a-InGaZnO4 slab with a surface OH concentration of 6.9 per nm², reaction O-H* + InCp → O-In* + CpH (first ligand exchange), cell area 1.16 nm² by r2SCAN+rVV10 (remark: one patch of a glass that a learned potential made) => Hirshfeld charge of the reacting In atom (at the transition state) 0.29 e, highest occupied level of the slab (after the step, with any gaseous product gone, relative to vacuum) -5.82 eV, lowest unoccupied level of the slab (after the step, with any gaseous product gone, relative to vacuum) -3.98 eV, change in the cell's outward dipole (after the step, with any gaseous product gone, from the surface before the step) 0.01 e Å